First-principles data

B2GP-PLYP-D3(BJ)//ωB97X-D3(BJ) run on gaseous MnCpF, name: (cyclopentadienyl)fluoromanganese (remark: not checked against measurements; a ground state's spin is unsure; the ion may have a lower form) finished: electron affinity (adiabatic) = 0.28 eV, vertical detachment energy of the anion = 1.41 eV
ωB97M-V//ωB97X-D3(BJ) run on gaseous CHCO (remark: not checked against measurements) finished: electron affinity (adiabatic) = 2.22 eV
B2GP-PLYP-D3(BJ)//ωB97X-D3(BJ) run on gaseous Ru(EtCp)Me, name: (ethylcyclopentadienyl)(methyl)ruthenium (remark: not checked against measurements; a ground state's spin is unsure) finished: electron affinity (adiabatic) = 0.32 eV, vertical detachment energy of the anion = 0.63 eV
r2SCAN-D4//ωB97X-D3(BJ) run on gaseous CF3OCH3, name: methyl trifluoromethyl ether (remark: not checked against measurements) finished: EA_ad (anion is a loosely bound fragment complex) = 0.72 eV, vertical detachment energy of the anion (weakly bound fragments) = 4.74 eV